When the reaction RuO4 → RuO3* + O* at a full inhibitor layer of butylphosphonic acid (bound by BuPO3H2 → PC4H10O3* + ½ H2; 5.7 per nm²) on bare ruthenium(0001) (in-plane cell area 1.57 nm², pressure of the gas 10 Pa) is calculated with transition-state theory on r2SCAN+rVV10 (remark: not checked against measurements; each molecule is taken to wait as the bound ion; from a constrained structure, not a true saddle; includes a rearrangement of the surface; the adsorbed precursor is ionized, so this holds only at about one per cell; the inhibitors move aside, over an unknown barrier; the reference layer relaxed to a lower form; the top may be a constrained point on the way into the layer; with estimated vibrations), the log10 of the pre-exponential factor for the reaction from the adsorbed state in s⁻¹ at 250 °C is 12.1 and the common logarithm of the forward reaction rate coefficient (per second, from the adsorbed state) at 250 °C is -8.4.

When the reaction RuO4 → RuO4* (between the inhibitors) at a full inhibitor layer of benzenethiol (bound by PhSH → C6H5S* + ½ H2; 5.4 per nm²), less one molecule per cell, on bare copper(111) (A = 1.48 nm² per cell) is calculated with optB88-vdW//r2SCAN+rVV10 (remark: not checked against measurements; the adsorbed precursor is ionized, so this holds only at about one per cell; the inhibitors move aside, over an unknown barrier; the top may be a constrained point on the way into the layer), the activation barrier from the adsorbed state is 0.87 eV.

When a slab model of the monoclinic Hf$_{0.5}$Zr$_{0.5}$O$_2$ (111) surface (P21/c, free-standing, 5 cation layers) (Hf/Zr in alternate layers, double-sided adsorption, 1 HF per side, cell area 49 Å²) is calculated with r2SCAN+rVV10 (remark: not checked against measurements), the separation of cation layers 1 and 2 (layer 1 outermost, mean of the two faces) is 2.831 Å and the separation of cation layers 2 and 3 (layer 1 outermost, mean of the two faces) is 2.834 Å.

We ran LC-ωPBE-D3(BJ)/SMD//B3LYP-D4 with no outer waters on the aqueous conversion of [La(NH3)(OH)(H2O)7]²⁺ (tricapped trigonal prismatic, singlet) to [La(NH3)(OH)(H2O)5]²⁺ (pentagonal bipyramidal, singlet) (atom balance closed with H2O(liq)) (remark: not checked against measurements) and found that its change in standard Gibbs free energy at 25 °C is -16.6 kJ/mol.

We ran ωB97M-V/SMD//B3LYP-D4 on hydrolytic cleavage of the silicon–oxygen bond of the SiO$_2$ model compound Si(OH)$_2$F-OSiH$_3$ by H2O in an aqueous medium (pure water, 3 explicit water molecules added, via the associative pathway) (remark: this method missed its lab check; in ωB97M-V/SMD it lies below a neighboring minimum, so is no barrier from that side) and found that its Gibbs free energy of the second transition state (H transfer) relative to the separated reactants at 25 °C is 46.8 kJ/mol.

We ran r2SCAN+rVV10 with HSE06 band edges on O$_\text{i}$ in zinc telluride (chemical potentials referenced to the elemental phases) (remark: a lower state may be missing; not checked against measurements) and found that its defect formation enthalpy with the Fermi energy at midgap is -0.39 eV and its favoured charge state with the Fermi energy at the middle of the band gap is 0.00 e.

We ran RPBE//rev-vdW-DF2 on Ti(HI)N on N/Ti-terminated TiN(100) (remark: the same calculation in rev-vdW-DF2 missed its lab check) and found that its formation energy (reference phases: Ti(s), HI(g), NH$_3$(g), H$_2$(g)) is 1.05 eV.

We ran r2SCAN (VASP) on Sb_In at the (111) CTB in indium phosphide [F$\bar{4}$3m, #216] (rotational twin, charge state 0) and found that its relaxation volume far from the fault is 11.4 Å^3.

When solid Zr(C8H16NO)4 (C8H16NO has SMILES CC(C)N=C([O-])C(C)(C)C) (molecular crystal, space group Cc, 2 formula units per primitive cell) is calculated with rev-vdW-DF2 (remark: this method missed its lab check on differences between like compounds; this functional's sublimation energies depend on the pseudopotentials), the magnitude of the static lattice energy (vibrations neglected) is 162.5 kJ/mol, the Δ$_{sub}$H at 298 K is 159.1 kJ/mol, the energy required to separate the crystal into isolated molecules frozen at their crystal geometry is 168.7 kJ/mol and the energy change on relaxing an isolated molecule from its crystal geometry is -6.3 kJ/mol.

We ran ωB97X-D3(BJ) on gaseous AlCl(OSiMe3)⁺ (singlet, rearranged, cation of: chloro(trimethylsiloxo)aluminium) and found that its zero-point energy is 3.209 eV.

When the gas-phase dissociation GeCl2(NH2)2⁻ → GeCl2(NH2)⁻ + NH2 is calculated with ωB97M-V//ωB97X-D3(BJ) (remark: not checked against measurements), the dissociation energy (T = 0 K) is 1.40 eV.

We ran rev-vdW-DF2 on the reaction of adsorbed hfac with adsorbed H$_2$O to give adsorbed Hhfac and adsorbed OH on Ir(111) (Hhfac: hexafluoroacetylacetone (enol), hfac: hexafluoroacetylacetonate) (remark: this method missed its lab check; a lower minimum lies just before the saddle; the top lies below the separated reactants or products) and found that its barrier height from the separately adsorbed reactants is 0.12 eV.